First-principles data

Within LDA, TiSn₃SAsSe₆ (Cm) (two solute atoms near each other) is found to have an average DOS within approximately ±0.4 eV of the Fermi level of 0.298 states/eV per atom.